Computed values

[AM05] AlCo3Mn2 (space group Cmmm): net magnetization = 1.34 μB/atom
[DFT-r2SCAN] BeS3Zn2 (space group R3m): crystal density = 3.659 g/cm3, avg. NN distance r_NN = 2.216 Å, lattice parameter a = 3.687 Å, unit-cell parameter c = 27.29 Å, mean Be-site bond distance (CN = 4) = 2.189 Å